Calculated properties

Ruddlesden-Popper K3Ni2F7, barium substitutional on potassium (Ba_K) (9-fold site), 1 in 6
functional: AM05
remark: not the ground state
calculated energy of the lowest unoccupied state relative to the highest occupied state: 0.000 eV